Simulation summary

Calculations on NbRe4Ta2 (C2/m, monoclinic) with MACE-MPA-0 (machine-learned potential) yield a lowest optical phonon at the zone centre (negative if imaginary) of 102.3 cm⁻¹.
With DFT-r2SCAN, we obtain for AlRh2Ta (P4/mmm, tetragonal) (ε_[110] = -2%, uniaxial) a lattice constant a of 2.868 Å, a lattice constant c of 6.958 Å, a density of 12.01 g/cm³, a mean distance to the nearest neighbour of 2.598 Å, a shortest distance from Rh to its first shell of neighbours of 2.542 Å and a longest distance from Rh to its first shell of neighbours of 3.141 Å.
With DFT-r2SCAN, we obtain for Co7Mn (P-6m2, hexagonal) (remark: doubtful) an elastic constant C13 of 105.9 GPa and an elastic constant C33 of 350.6 GPa.
Calculations on AuRhTaZn (I-4m2, tetragonal) with BLYP yield a density of states within about 0.2 eV of the Fermi level of 0.947 states/eV per atom and a mean Fermi velocity of 2.274 10⁵ m/s.
With DFT-HSE06, we obtain for BaCoFeP2 (C2, monoclinic) (remark: doubtful: it includes the strain energy of another functional's geometry) an energy relative to the I-4m2 order of 7.496 meV/atom.
Calculations on PbS7Zn6 (R3m, rhombohedral) with BEEF-vdW yield a mean electron effective mass of 1.06 m_e.
Experiment gives unstrained MgSe (zinc blende, F-43m) a band gap of 4.05 eV (300 K). Calculations on zinc-blende MgSe (F-43m, cubic) (under biaxial strain of +3% in the (001) plane) with mBJ yield a calculated smallest direct gap of 3.809 eV.
Calculations on Al2As2In3N3 (Cm, monoclinic) with rSCAN yield a density of states within about 0.2 eV of the Fermi level of 0.053 states/eV per atom.
Calculations on C6H5NO3 (P21/m, monoclinic) (under 1 GPa pressure) with HSE06+D3(BJ) yield a calculated smallest direct gap of 3.813 eV and a hole mass (harmonic mean over directions) of 1.872 m_e.
Calculations on Au6In2Sb (C2/m, monoclinic) with DFT-PBEsol yield a density of 14.79 g/cm³, a mean distance to the nearest neighbour of 2.803 Å, a lattice constant a of 4.954 Å, a lattice constant b of 15.75 Å, a lattice constant c of 4.953 Å and a β of the conventional cell of 117.0 °.
With DFT-r2SCAN, we obtain for PS2Sc3 (C2/c, monoclinic) a density of states within about 0.4 eV of the Fermi level of 0.413 states/eV per atom.
With DFT-PBEsol, we obtain for GeSSe (P2/m, monoclinic) (lattice parameters set to PbSeS values) (remark: doubtful: the gap is so narrow that the bands may be inverted) a hole mass (harmonic mean over directions) of 0.127 m_e.